Within r²SCAN+rVV10, a neutral P atom on As's site in clean GaAs(110), strained by +3.0% in its plane (1.44 nm² cell) is found to have a Bader charge of the P atom in the top atomic layer of -0.80 e, a Bader charge of the P atom in the second atomic layer of -0.90 e, a q(P) from Bader partitioning, layer 3 of -0.89 e, a Bader charge of the P atom in the fourth atomic layer of -0.89 e and a Bader partial charge on phosphorus in the 6th atomic layer of -0.89 e.